Computed values

Compound, Space group, System, Functional, Migration barrier in all three directions [eV]
SrRu₂O₆, P-31m, "V_Sr migration, ion charge: 2, path: the easiest that leads in all three directions", r²SCAN on a learned potential's paths, 3.32